Computed values

rhombohedral ZnPtO3 (R-3, no. 148), at 300 K by r2SCAN → lattice thermal conductivity (a) 15 W/(m K), lattice thermal conductivity (b) 15 W/(m K), lattice thermal conductivity (c) 8.0 W/(m K)
tetragonal GaAlP2 (P-4m2, no. 115), at 300 K by r2SCAN → lattice thermal conductivity (a) 57 W/(m K), lattice thermal conductivity (b) 57 W/(m K), lattice thermal conductivity (c) 43 W/(m K)
rhombohedral CdIn4P4Se (R3m, no. 160), at 300 K by r2SCAN+rVV10 → lattice thermal conductivity 13 W/(m K), isotopically pure lattice thermal conductivity 13 W/(m K), lattice thermal conductivity in 100 nm grains 5.9 W/(m K), lattice thermal diffusivity 8.6 mm²/s, isochoric heat capacity 1.46 MJ/(m³ K), heat capacity weighted anharmonic linewidth percent of frequency 0.82
cubic LiFe5O8 (P4_332, no. 212), at 300 K by r2SCAN+U → lattice thermal conductivity 13 W/(m K), isotopically pure lattice thermal conductivity 13 W/(m K), lattice thermal conductivity in 100 nm grains 5.3 W/(m K), lattice thermal diffusivity 4.4 mm²/s, isochoric heat capacity 3.05 MJ/(m³ K), heat capacity weighted anharmonic linewidth percent of frequency 2.0